| Compound | Space group | Case | Functional | Remark | Workfunction [eV] |
|---|---|---|---|---|---|
| Pt<sub>3</sub>V | - | thin (001)-oriented layer, approximately 9 Å in thickness, {0001}-oriented in the parent hexagonal frame, palladium in place of the outermost platinum | HSE06 | doubtful | 4.56 |
| Au<sub>2</sub>BiMg | P4/mmm | (110)-oriented surface, film thickness 4.8 Å | r2SCAN | - | 3.86 |
| Mo<sub>2</sub>Zn | P-3m1 | (10-10)-oriented surface, film thickness 19.1 Å | LDA | - | 4.25 |
| MgY4In3 | I4/mmm | (100) surface, 13.1 Å film | PBEsol | - | 3.76 |
| BaCoSi | P4/nmm | (100)-oriented surface, film thickness 7.8 Å | PBEsol | - | 2.83 |
| Cu<sub>2</sub>Mg<sub>4</sub>Ni | R-3m | (0001)-oriented surface, film thickness 21.0 Å | r2SCAN | - | 3.38 |
| PtGeTe | Pca21 | (100) surface, 12.5 Å film | rev-vdW-DF2 | - | 4.80 |
| NbScSi | P4/nmm | (100)-oriented surface, film thickness 7.7 Å | r2SCAN | - | 3.71 |
| CaLa<sub>2</sub>Ni<sub>2</sub> | Cmmm | (110)-oriented surface, film thickness 12.1 Å | vdW-DF-cx | - | 2.75 |
| YNi2Ga | - | (11-20) film, about 12 Å thick (on the ordered crystal's own axes), with Sn for the outermost Ga | HSE06 | - | 4.38 |
| Mo<sub>9</sub>W | P4/mmm | (101)-oriented surface, film thickness 9.2 Å | WC | - | 3.47 |
| AlCr<sub>2</sub>Fe | F-43m | (110)-oriented surface, film thickness 4.0 Å | WC | doubtful | 4.47 |